DFT results

Calculations on the (100) face of ordered InSe0.5S0.5 (Pmn21) (8.1 Å thick layer) with PBEsol yield a surface energy γ of 0.3 J/m^2.